Computed values

The point defect Sb_Y^{×} in YNi4Sb2 in P42/mnm (28-atom supercell, elemental reference states) was studied in TM (remark: doubtful: it includes the strain energy of another functional's geometry), where its E_f equals 3.9 eV.
A neutral Ni vacancy (4-fold site) in Y2CoNi3Ga4 in P-4m2 (30-atom cell, from the pure elements) was studied in HSE06 hybrid DFT (remark: doubtful: it includes the strain energy of another functional's geometry), where its E_f equals 1.1 eV.
Within r2SCAN meta-GGA, the point defect V_F^{×} (site 3 of 3) in InCrGaF6 in C2 (27-atom supercell, elemental reference states) is found to have an E_f of 4.5 eV.
The point defect V_Ag^{×} in AgCu3 in P4/mmm (32-site supercell, μ_Cu at the Cu-rich limit) was studied in DFT-LDA (remark: doubtful: it includes the strain energy of another functional's geometry), where its E_f equals 2.0 eV.
The point defect V_Au^{×} (10-fold site) in Sr2Au6Ge3 in P31m (33-atom supercell, elemental reference states) was studied in DFT (PBEsol) (remark: doubtful: a label or description may not fit the structure that was computed), where its E_f equals 0.8 eV.
Within HSE06 hybrid DFT, a neutral Ga-on-Zn antisite (site 1 of 3) in Sr2Zn4Ga3Ge in C222 (30-atom cell, from the pure elements) (remark: doubtful: it includes the strain energy of another functional's geometry) is found to have an E_f of -0.4 eV.
A neutral Ga-on-Ir antisite (8-fold site) in La3Ir3Ga2 in P21/m (32-atom cell, from the pure elements) was studied in r²SCAN+SOC (remark: doubtful: it includes the strain energy of another functional's geometry), where its E_f equals 0.5 eV.
The point defect O_i^{×} in Ga4PAs2Sb in P-42m (32-atom supercell, elemental reference states) was studied in optB88-vdW (remark: doubtful: it includes the strain energy of another functional's geometry), where its E_f equals -1.8 eV.
The point defect V_O^{×} in Ba2AuO2Cl in R-3m (42-atom supercell, elemental reference states) was studied in HSE06 hybrid DFT (remark: doubtful: it includes the strain energy of another functional's geometry), where its E_f equals 3.6 eV.
Within MACE-MPA-0 (machine-learned potential), the point defect V_N^{×} (next to 3 Ti and 3 Zr) in Zr2TiRuN4 in P21/m (32-atom supercell, elemental reference states) is found to have an E_f of 2.8 eV.
Within HSE06 hybrid DFT, the point defect P_i^{×} in Al6BP7 in R3m (42-atom supercell, elemental reference states) (remark: doubtful: it includes the strain energy of another functional's geometry) is found to have an E_f of 0.3 eV.
Within r2SCAN meta-GGA, the point defect V_Mg^{×} in BaCaMg in I4mm (27-atom supercell, elemental reference states) is found to have an E_f of 0.6 eV.
Within r²SCAN+SOC, a neutral Sb interstitial in Al8P6AsSb in Amm2 (32-atom cell, from the pure elements) (remark: doubtful: it includes the strain energy of another functional's geometry) is found to have an E_f of 4.3 eV.
Within PET-OMat-S (machine-learned potential), the point defect V_Mn^{×} (site 2 of 2) in Cs2Mn3Te4 in Ibam (36-atom supercell, elemental reference states) (remark: not the ground state) is found to have an E_f of 0.4 eV.
Within DFT-LDA, the point defect V_Al^{×} in Al2AsBi in I-42d (32-atom supercell, elemental reference states) (remark: doubtful: it includes the strain energy of another functional's geometry) is found to have an E_f of 2.6 eV.
The point defect Te_i^{×} in Sc3Te4 in Pbam (28-site supercell, μ_Sc at the Sc-rich limit) was studied in HSE06 hybrid DFT (remark: doubtful: it includes the strain energy of another functional's geometry), where its E_f equals 4.3 eV.
Within PET-OMat-S (machine-learned potential), the point defect V_S^{×} in orthorhombic KCNS (32-atom supercell, elemental reference states) is found to have an E_f of 1.2 eV.
The point defect N_i^{×} in ordered Ba0.25Ca0.75Pd2 in P3m1 (36-atom supercell, elemental reference states) was studied in r2SCAN meta-GGA, where its E_f equals 0.5 eV.
The point defect V_N^{×} (site 4 of 5) in Zr8C3N5 in Cm (48-atom supercell, elemental reference states) was studied in PET-OMAD-S (machine-learned potential), where its E_f equals 3.4 eV.
The point defect P_Ti^{×} in TiIrP in Pnma (24-atom supercell, elemental reference states) was studied in r2SCAN meta-GGA, where its E_f equals 4.0 eV.
Within HSE06 hybrid DFT, the point defect V_Ti^{×} (12-fold site) in Ti4Co7Ge3Si3 in R3m (34-atom supercell, elemental reference states) (remark: doubtful: it includes the strain energy of another functional's geometry) is found to have an E_f of 2.9 eV.
The point defect V_Au^{×} (site 4 of 4) in Au8Cu3 in C2/m (33-site supercell, μ_Cu at the Cu-rich limit) was studied in SevenNet-0 (machine-learned potential), where its E_f equals 0.3 eV.
The point defect V_Ca^{×} (14-fold site) in Ca5InSi2 in Fmmm (32-atom supercell, elemental reference states) was studied in PET-OMAD-S (machine-learned potential), where its E_f equals 1.9 eV.
Within DFT (PBEsol), a neutral As vacancy (site 1 of 4) in In6AlAs4Sb3 in R3m (42-atom cell, from the pure elements) (remark: doubtful: it relaxed to a cell whose proportions differ from the given one's by over 8%) is found to have an E_f of 1.9 eV.
Within r2SCAN meta-GGA, the point defect Si_i^{×} in Sn2Si9C in P3m1 (36-atom supercell, elemental reference states) is found to have an E_f of 2.3 eV.
The point defect V_Hg^{×} (site 3 of 3) in Hg3Zn5S7Se in P3m1 (48-atom supercell, elemental reference states) was studied in r2SCAN meta-GGA, where its E_f equals 2.2 eV.
Within HSE06 hybrid DFT, a neutral Te vacancy (site 4 of 4) in W2TiMoTe8 in P-6m2 (36-atom cell, from the pure elements) (remark: doubtful: it includes the strain energy of another functional's geometry) is found to have an E_f of 0.4 eV.
The point defect V_Sr^{×} in SrMg2Pd in Cmcm (32-atom supercell, elemental reference states) was studied in r2SCAN meta-GGA, where its E_f equals 2.2 eV.
Within r²SCAN+SOC, the point defect V_S^{×} (site 1 of 3) in BaMgSiS4 in P21/m (28-atom supercell, elemental reference states) is found to have an E_f of 2.5 eV.
Within vdW-DF3-opt1, the point defect V_La^{×} in La2Pt4CuSi3 in C222 (40-atom supercell, elemental reference states) (remark: doubtful: it includes the strain energy of another functional's geometry) is found to have an E_f of 4.8 eV.
The point defect Li_Ir^{×} in LiNbIrAl in F-43m (32-atom supercell, elemental reference states) was studied in LAK, where its E_f equals 5.4 eV.
Within DFT (PBEsol), the point defect V_N^{×} (site 5 of 5) in Nb6WC2N5 in P1 (28-atom supercell, elemental reference states) is found to have an E_f of 4.3 eV.